First-principles data

At the r2SCAN meta-GGA level, H_i in a-Ga-Zn-O (Ga:Zn = 1:5) (averaged over all O with 1 Ga and 3 Zn nearest neighbours) (remark: a learned potential made the glass; not checked against measurements) shows an energy relative to the average O site (charge +1) of 0.16 eV.
According to HSE06 + transition-state theory with a kT/h prefactor, the AsGaIn≡As• defect near the interface of Al2O3 on As-ended In0.5Ga0.5As(001) (1.3 Å into the In0.5Ga0.5As from interface 1, the upper As-terminated (001) face of In0.5Ga0.5As against Al2O3, total charge 0, reaction: As-H + HF → As-F + H2) (remark: one path at one site in one model; an end point may not be fully relaxed; more than one step, with one saddle converged; not checked against measurements) has a log10 of the zero-point-corrected reverse rate per second (at 125 °C) of -2.1 and a log10 of the zero-point-corrected reverse rate per second (at 400 °C) of 4.3.
According to harmonic transition-state theory on r2SCAN+rVV10//rev-vdW-DF2, the dissociation of adsorbed Al(C2H5)2(acac) into adsorbed Al(C2H5)2 and adsorbed acac on Al/Ir-terminated IrAl(110) (acac: acetylacetonate) (remark: the same calculation in rev-vdW-DF2 missed its lab check on barriers; the barrier may be far too high, as the path may not begin at the reactant's lowest pose) has a log10 of the backward rate constant in s⁻¹ (300 °C, per site at unit coverages) of 8.3 and a log10 of the reaction probability per collision from the gas (300 °C) of 0.0.
According to DFT-LDA, an anatase TiO2/GeO2 (100) superlattice (1 and 1 cation planes in turn, stress-free, space group P21/m, the ideal anatase cell's axes) (remark: the same calculation in PBEsol on the r2SCAN+rVV10 structure missed its lab check) has an optical permittivity along a of 5.32, an optical permittivity along b of 5.31 and an optical permittivity along c of 5.10.
At the PBEsol on HSE06 geometries level, a carbon-vacancy complex (C_Si–v_Si) in elemental silicon-I (charge -1, spin 1/2, about Cs symmetry, nucleus: Si with 4 Si at 2.36 Å, 3.8 Å from the atom with the most spin) (remark: the isotropic part lacks core polarization) shows an isotropic ²⁹Si hyperfine coupling a of -19.8 MHz and an axial ²⁹Si hyperfine coupling b (A∥ = a + 2b) of -4.29 MHz.
At the ωB97M-V/SMD//B3LYP-D4 level, the aqueous-phase reaction in which H2O2 oxidizes the Si-H bond of a Si(GeH3)2(OH)-H cluster used to model SiGe (1 M etchant, +3 explicit H2O, multi-step oxidation) (remark: this method missed its lab check; the change with temperature is unreliable) shows a Gibbs energy barrier at 80 °C (largest rise from the reactants or any minimum reached first) of 128.5 kJ/mol and a log10 of the Eyring rate per bond in s⁻¹ (80 °C, 1 mol/L of etchant) of -6.1.
According to CCSD(T)//ωB97X-D3(BJ), the gas-phase dissociative electron attachment e⁻ + Te(iPr)F → TeF⁻ + iPr (remark: not checked against measurements) has a thermochemical threshold energy at 0 K of 0.06 eV.
According to rev-vdW-DF2, atomic O on CH2CHCH2-precovered Mo(110) (1.8 CH2CHCH2/nm²) (slab cell with a surface area of 1.12 nm²) (remark: this method missed its lab check on clean surfaces) has a formation energy (against H2O(g) and H2(g)) of -1.95 eV and a change in adsorption energy from the clean surface (positive if weaker) of -0.13 eV.
At the LC-ωPBE-D3(BJ)/SMD//B3LYP-D4 level, Ge–O bond cleavage in GeCl3-OGeH3 (a cluster model of GeO2) by H3PO4 in aqueous solution (with 3 extra explicit water molecules and 1 M etchant, via an associative route) (remark: this method missed its lab check; the change with temperature is unreliable) shows a log10 of the Eyring rate per bond in s⁻¹ (80 °C, 1 mol/L of etchant) of 2.3 and a log10 of the Eyring rate per bond in s⁻¹ (160 °C, 1 mol/L of etchant) of 2.1.
According to ωB97M-V/SMD//B3LYP-D4, the aqueous reaction H2O + SiH2(OH)(SiH2F) → SiH3F + SiH2(OH)2 (undissociated molecules at 1 mol/L in pure water, no explicit solvent) (remark: checked against only a few measurements) has a Gibbs energy of reaction at 25 °C of -127.8 kJ/mol and an electronic energy of reaction of -114.4 kJ/mol.
According to ωB97M-V//ωB97X-D3(BJ), gaseous Nb(SH)4 (name: tetrakis(sulfanyl)niobium) (remark: not checked against measurements; spin-contaminated) has a vertical electron affinity of 1.63 eV.
According to RPBE//rev-vdW-DF2, the reaction Ti(CH3)2Cp2* → Ti(CH3)Cp2* + CH3* on Al-terminated Al3Ti(110) (remark: it probably has a faster way to split; an earlier saddle may be higher) has an energy of the transition state relative to the gas-phase reactant of 0.40 eV.
According to DFT-LDA, antipolar orthorhombic (Pbca) Hf0.5Zr0.5O2 with Al on 6.25% of the cation sites and Ta on 6.25% of the cation sites (stress-free, one quasi-random Hf14Zr14Al2Ta2O64 cell) (remark: not checked against measurements) has an energy relative to the polar Pca21 phase of 0.4 meV per formula unit.
According to one-shot HSE06 on r2SCAN+rVV10 orbitals and geometries, a freestanding HfO2 membrane with (101) faces and 12 cation layers, derived from the monoclinic P21/c polymorph (adsorbate-free) (remark: this method missed its lab check; the k-mesh can miss a band edge) has an ionisation energy (from the bulk band edge, mean of both faces) of 7.00 eV.
At the r2SCAN+rVV10 level, the reaction Si2H6(g) → SiH3* + SiH3* (dissociative adsorption; SiH3 goes to the In atom and SiH3 to the P atom) at two top atoms that surface each other across a trough (bare In and bare P) on adsorbate-free InP(110) (A_cell = 1.47 nm²) shows a zero-point correction to the activation barrier (from the adsorbed state) of 0.00 eV, a zero-point correction to the transition-state energy (relative to the separated reactants) of 0.02 eV, a zero-point correction to the adsorption energy before reaction of 0.02 eV and a zero-point correction to the reaction energy (from the separated reactants to the product) of 0.03 eV.
At the r2SCAN+rVV10 level, Mo(CO)6 adsorbed on TiN(111), with a full layer of O in the places of the next N, and H on one O in three (0.93 nm² cell) (remark: not checked against measurements) shows a molecular adsorption energy (negative if bound) of -0.53 eV.
According to r2SCAN+rVV10, the band of the wag of NH2 bonded to Al (3 modes per cell) at the reacting site after the step N-H* + MoO2Cl2 → N-MoO2Cl* + HCl on AlN(10-10), with one NH2 on each top Al and one H on each top N (0.9 nm² cell) (remark: the product may have lower forms; less sure, as it couples to atoms that were held) has a harmonic wavenumber (intensity-weighted mean) of 655 cm-1 and a harmonic wavenumber with D in place of H of 498 cm-1.
At the r2SCAN meta-GGA level, Ga-doped polar orthorhombic Hf0.5Zr0.5O2 (Pca2₁) with Ga on 6.25% of cation sites and charge-compensating vacancies on 1.56% of O sites ((001) film with ε_xx = ε_yy = -2% in the film plane, one quasirandom Hf15Zr15Ga2O63 supercell, monodomain, index 1 for the long axis, index 3 for the polarization direction relative to fluorite) (remark: not checked against measurements) shows a piezoelectric constant e33 of -0.36 C/m², a piezoelectric constant e31 of -0.71 C/m², a piezoelectric constant e32 of -1.60 C/m², a piezoelectric constant e15 of -0.01 C/m² and a piezoelectric constant e24 of 0.97 C/m².
At the r2SCAN + a Boltzmann size-effect model level, ZrSi2-type LuGe2 ((110) surface orientation, [001] transport direction, no grain boundaries, purely diffuse surface scattering) (remark: not checked against measurements; its bulk resistivity comes from a calculation that missed its lab check) shows a thin-film resistivity at 295 K (5 nm thick) of 26.8 μΩ cm, a thin-film resistivity at 295 K (10 nm thick) of 21.4 μΩ cm and a thin-film resistivity at 295 K (20 nm thick) of 18.8 μΩ cm.
According to r2SCAN meta-GGA, La-doped wurtzite Al0.67Sc0.33N with La on 16.7% of cation sites ((0001) film, ε_xx = ε_yy = 0%, single SQS cell (Al24Sc16La8N48)) (remark: the same calculation in r2SCAN+rVV10 missed its lab check) has an electromechanical coupling kt² of 12.0 %.
According to HSE06 (relaxed in HSE06), H_i in a-In-Zn-O (In:Zn = 1:5) (remark: a learned potential made the glass; probably too shallow; leaves out levels buried in the valence band) has a standard deviation over sites of the filled Kohn-Sham level of H (charge -1) of 0.21 eV.
At the optB88-vdW//rev-vdW-DF2 level, the surface reaction ZnCl(ads) → Zn(ads) + Cl(ads) on Ni(111) (remark: the same calculation in rev-vdW-DF2 missed its lab check) shows an activation barrier from the adsorbed reactant of 0.18 eV.
According to PBEsol on r2SCAN geometries, Ag migration by the interstitial mechanism in WN [Pm-3m] (remark: not checked against measurements) has a migration barrier (in all three dimensions) of 4.06 eV, a solution energy at the highest saddle (against bulk Ag) of 8.72 eV, an energy of the true interstitial above the lowest form, where it takes a host atom's site of 0.86 eV and a migration barrier as a true interstitial, never resting on a host atom's site of 3.20 eV.
According to r2SCAN ΔSCF on r2SCAN+rVV10 geometries, a Cl atom (in AlCl2; bonded to Al) of the adsorbed product of the step AlCl3 → AlCl2* + Cl* on clean Ir(111) surface (areal coverage of 0.98 per square nanometer) (remark: its lab check passed, but had no case like this; the product may have lower forms) has a core-level Cl 2p3/2 binding energy (from the Fermi level, calibrated to one measured line) of 198.30 eV.
According to ωB97M-V//ωB97X-D3(BJ), the gas-phase dissociative electron attachment e⁻ + MoO2Cl2(NHMe2) → MoO2Cl(NHMe2) + Cl⁻ (remark: not checked against measurements) has a thermochemical threshold energy at 0 K of -0.36 eV.
According to r2SCAN-D4//ωB97X-D3(BJ), the production of NH2⁻ plus RuCl by dissociative attachment of a free electron to vapor-phase RuCl(NH2) (remark: not checked against measurements) has a thermochemical threshold energy at 0 K of 2.65 eV.
According to scalar-relativistic LDA, the isolated neutral Br–Sr diatomic system (head-on impact, CM-frame energies, lowest electronic state obtained) (remark: not checked against measurements) has a distance of closest approach (at 1000 eV) of 0.623 Å and a distance of closest approach (at 3000 eV) of 0.4413 Å.
According to transition-state theory on r2SCAN+rVV10, the reaction [C2H3O2]* + Ru(EtCp)2 → EtCp* + [C2H3O2]Ru(EtCp)* (Ru(EtCp)2 = bis(ethylcyclopentadienyl)ruthenium) at a full inhibitor layer of acetic acid (bound by AcOH → C2H3O2* + ½ H2; 7.4 per nm²), less one molecule per cell, on clean W(110) surface (at a gas pressure of 10 Pa, in a 1.48 nm² simulation cell) (remark: not checked against measurements; from a constrained structure, not a true saddle; with estimated vibrations) has a log10 of the prefactor of the reaction from the adsorbed state in s⁻¹ (250 °C) of 12.6 and a log10 of the rate constant of the reaction from the adsorbed state in s⁻¹ (250 °C) of -49.7.
According to optB88-vdW//rev-vdW-DF2, the AlH(CH3)Br* fragmentation step giving AlHBr* + CH3* on an Al3Sc(111) slab with an Al/Sc mixed termination (remark: the same calculation in rev-vdW-DF2 missed its lab check) has an activation barrier from the adsorbed reactant of 0.77 eV and an energy of the transition state relative to the gas-phase reactant of -1.01 eV.
At the r2SCAN ΔSCF on r2SCAN+rVV10 geometries level, a C atom (in C8H26N4Zr; bonded to 3 H and N; one of 8 alike) of reacted Zr(NMe2)4 (turned into C8H26N4Zr (with H2 from the slab, on O)) on low-cristobalite SiO2 (101) facet terminated by single silanols at 4.9/nm² (areal coverage of 0.61 per square nanometer) (remark: its lab check passed, but had no case like this; other products may be lower) shows a core-level C 1s binding energy (from the vacuum level of the adsorbate-free surface, calibrated to one measured line) of 291.35 eV.
According to r2SCAN+rVV10, bis(cyclopentadienyl)cobalt adsorbed on a full inhibitor layer of acetylacetone (enol) (bound by Hacac → C5H7O2* + ½ H2; 2.7 per nm²), less one molecule per cell, on bare Cu(111) (1.48 nm² cell) has a shortest distance from the molecule's C to the surface's Cu of 2.64 Å, a height of the precursor's Co above the undisturbed layer's top heavy atom of 0.9 Å and a net Bader charge of the adsorbed molecule of 0.20 e.
At the r2SCAN meta-GGA level, tantalum(III) nitride (TaN) [#225] (under [111] uniaxial tensile stress) (remark: in r2SCAN the structure is unstable, or nearly so, even before it's strained) shows a volume change (at 30% tensile strain) of 10.5 %, a volume change (at 32.5% tensile strain) of 12.1 %, a volume change (at 35% tensile strain) of 13.8 %, a volume change (at 37.5% tensile strain) of 15.8 %, a volume change (at 40% tensile strain) of 17.7 % and a volume change (at 42.5% tensile strain) of 19.7 %.